* La8IrAu2C (P-1), Ir-193 Moessbauer spectrometry: r²SCAN iridium quadrupole splitting Δ -7.27 mm/s, EFG V_zz (Ir) -45.9 ×10²¹ V/m², iridium electric field gradient (EFG) asymmetry parameter 0.41
* Nb2IrAu (P4/mmm), 193Ir Mössbauer spectrum: r²SCAN iridium quadrupole splitting Δ 0.04 mm/s, EFG V_zz (Ir) 0.26 ×10²¹ V/m², iridium electric field gradient (EFG) asymmetry parameter 0.00
* Y2IrAu3Al4 (P-4m2), 193Ir Mössbauer spectrum: r²SCAN iridium quadrupole splitting Δ -2.47 mm/s, EFG V_zz (Ir) -16.0 ×10²¹ V/m², iridium electric field gradient (EFG) asymmetry parameter 0.00
* KBa3IrO6 (R-3c), 193Ir Mössbauer spectrum: r²SCAN iridium quadrupole splitting Δ 3.61 mm/s, EFG V_zz (Ir) 23.2 ×10²¹ V/m², iridium electric field gradient (EFG) asymmetry parameter 0.21
* Nb2Ir2Au (P4/mbm), 193Ir Mössbauer spectrum: r²SCAN iridium quadrupole splitting Δ 0.25 mm/s, EFG V_zz (Ir) 1.58 ×10²¹ V/m², iridium electric field gradient (EFG) asymmetry parameter 0.19
* AuCr(SO4)2 (C2/m), 197Au Mössbauer spectrum: r²SCAN gold quadrupole splitting Δ -2.55 mm/s, EFG V_zz (Au) -24.0 ×10²¹ V/m², gold electric field gradient (EFG) asymmetry parameter 0.12
* Mg5RhAu2In2 (P4/mbm), Au-197 Moessbauer spectrometry: r²SCAN gold quadrupole splitting Δ 0.97 mm/s, EFG V_zz (Au) 8.63 ×10²¹ V/m², gold electric field gradient (EFG) asymmetry parameter 0.59
* Sr2Rh4AuSb3 (P-4m2), Au-197 Moessbauer spectrometry: r²SCAN gold quadrupole splitting Δ 0.47 mm/s, EFG V_zz (Au) 4.44 ×10²¹ V/m², gold electric field gradient (EFG) asymmetry parameter 0.00
* Zr4Ir2N (Fd-3m), Ir-193 Moessbauer spectrometry: r²SCAN iridium quadrupole splitting Δ 1.58 mm/s, EFG V_zz (Ir) 10.2 ×10²¹ V/m², iridium electric field gradient (EFG) asymmetry parameter 0.00
* Ba2IrAgC (P4/mmm), 193Ir Mössbauer spectrum: r²SCAN iridium quadrupole splitting Δ -14.08 mm/s, EFG V_zz (Ir) -91.3 ×10²¹ V/m², iridium electric field gradient (EFG) asymmetry parameter 0.00
* IrZnGe2 (Cmcm), Ir-193 Moessbauer spectrometry: r²SCAN iridium quadrupole splitting Δ 1.58 mm/s, EFG V_zz (Ir) 9.29 ×10²¹ V/m², iridium electric field gradient (EFG) asymmetry parameter 0.80
* Ag6IrCl12 (R-3), Ir-193 Moessbauer spectrometry: r2SCAN+rVV10 iridium quadrupole splitting Δ 0.13 mm/s, EFG V_zz (Ir) 0.83 ×10²¹ V/m², iridium electric field gradient (EFG) asymmetry parameter 0.00
* AuZr4N3 (P6_3/mmc), Au-197 Moessbauer spectrometry: r²SCAN gold quadrupole splitting Δ -4.92 mm/s, EFG V_zz (Au) -46.4 ×10²¹ V/m², gold electric field gradient (EFG) asymmetry parameter 0.00
* Y3Ir2PdSn3 (P-62m), Ir-193 Moessbauer spectrometry: r²SCAN iridium quadrupole splitting Δ 6.62 mm/s, EFG V_zz (Ir) 43.0 ×10²¹ V/m², iridium electric field gradient (EFG) asymmetry parameter 0.00
* SrLaAuTe2Se (Cmcm), Au-197 Moessbauer spectrometry: r2SCAN+rVV10 gold quadrupole splitting Δ -1.00 mm/s, EFG V_zz (Au) -8.94 ×10²¹ V/m², gold electric field gradient (EFG) asymmetry parameter 0.56
* BaIrAuGa2 (P4/mmm), 193Ir Mössbauer spectrum: r²SCAN iridium quadrupole splitting Δ -0.34 mm/s, EFG V_zz (Ir) -2.17 ×10²¹ V/m², iridium electric field gradient (EFG) asymmetry parameter 0.00
* AuBiAs (P3m1), Au-197 Moessbauer spectrometry: r²SCAN gold quadrupole splitting Δ 0.87 mm/s, EFG V_zz (Au) 8.24 ×10²¹ V/m², gold electric field gradient (EFG) asymmetry parameter 0.00
* Rh3Ir (Cmmm), 193Ir Mössbauer spectrum: r²SCAN iridium quadrupole splitting Δ -0.35 mm/s, EFG V_zz (Ir) -2.21 ×10²¹ V/m², iridium electric field gradient (EFG) asymmetry parameter 0.40
* Hf2AgAu (Pmma), Au-197 Moessbauer spectrometry: r²SCAN gold quadrupole splitting Δ -1.70 mm/s, EFG V_zz (Au) -15.8 ×10²¹ V/m², gold electric field gradient (EFG) asymmetry parameter 0.31
* Sr2Rh3IrSb4 (P-4m2), 193Ir Mössbauer spectrum: r²SCAN iridium quadrupole splitting Δ -0.79 mm/s, EFG V_zz (Ir) -5.11 ×10²¹ V/m², iridium electric field gradient (EFG) asymmetry parameter 0.00
* Ca3Ir2Zn3 (Cmcm), Ir-193 Moessbauer spectrometry: r²SCAN iridium quadrupole splitting Δ -1.73 mm/s, EFG V_zz (Ir) -10.1 ×10²¹ V/m², iridium electric field gradient (EFG) asymmetry parameter 0.83
* Y2AgAu (P4/mmm), 197Au Mössbauer spectrum: r²SCAN gold quadrupole splitting Δ 0.58 mm/s, EFG V_zz (Au) 5.48 ×10²¹ V/m², gold electric field gradient (EFG) asymmetry parameter 0.00
* Y2Pt4AuGa3 (P-4m2), Au-197 Moessbauer spectrometry: r²SCAN gold quadrupole splitting Δ -1.76 mm/s, EFG V_zz (Au) -16.6 ×10²¹ V/m², gold electric field gradient (EFG) asymmetry parameter 0.00
* Na6Au2Ga (R-3m), Au-197 Moessbauer spectrometry: r²SCAN gold quadrupole splitting Δ -0.47 mm/s, EFG V_zz (Au) -4.44 ×10²¹ V/m², gold electric field gradient (EFG) asymmetry parameter 0.00